Computed values

rhombohedral lead zirconium oxide (PbZrO3) (R3c, No. 161); r2SCAN meta-GGA; total (electronic + ionic) dielectric constant: 58.7; vs lab value: PbZrO3 (orthorhombic): static permittivity = 80 (ceramic, 298 K, approximate value)
Cs2Ga2O(AsO4)2 (P-1); DD-r2SCANH with spin-orbit coupling; energy by which the lowest direct gap exceeds the band gap with the DD-r2SCANH functional: 0.02 eV
KHgZnF6 (F-43m); r2SCAN meta-GGA; √⟨v_F²⟩: 4.10 10⁵ m/s; plasma frequency ω_p along a: 2.80 eV; intraband plasma frequency for b-axis polarisation: 2.80 eV; c-axis plasma energy ħω_p: 2.80 eV
tetragonal thallium copper oxide (TlCuO) (I4/m, No. 87); r2SCAN+U; ρ_calc: 7.82 g cm⁻³; energy relative to competing phases: 17 meV/atom
monoclinic neodymium gallium oxide (Nd4Ga2O9) (P21/c, No. 14); HSE06 hybrid DFT (remark: 4f levels left out); calculated lowest direct bandgap: 5.21 eV
orthorhombic BeB7As7Te (Pmm2, No. 25); HSE06 hybrid DFT; calculated lowest direct bandgap: 0.69 eV; ρ_calc: 5.28 g cm⁻³; energy relative to competing phases: 123 meV/atom
monoclinic Sc4Zr2SiS5 (C2/m, No. 12); r2SCAN, for the best-conducting or the mean polarisation (remark: above a zero of ε1 at 2.21 eV that is too damped to count); lowest plasmon energy (best-conducting or mean polarization): 19.32 eV
monoclinic ordered ScGaTi2Ta0.25Nb0.75SbO12 (Cm, No. 8); HSE06 hybrid DFT; calculated bandgap energy: 3.94 eV
cubic Mn-Co-Ni compound Mn2CoNi (Fm-3m, No. 225); r2SCAN meta-GGA; maximum atomic magnetic moment μ_max: 3.42 μB; net magnetization: 2.20 T; Fermi-level spin polarization magnitude: 74 %; energy of the lowest non-ferromagnetic order relative to the ferromagnetic state: 165 meV per magnetic atom
tetragonal BaLa2Cu2ZnSb4 (I-42d, No. 122); r2SCAN+rVV10; ΔH_f: -0.85 eV/atom
trigonal Li2Ti3Pd2AuIn3 (P3m1, No. 156); HSEsol; total (electronic + ionic) dielectric constant: 29.9
cubic Na4Ca(CN2)3 (Im-3m, No. 229); r2SCAN, of the electrons alone, at long wavelengths; Δn: 0.000; index of refraction: 1.738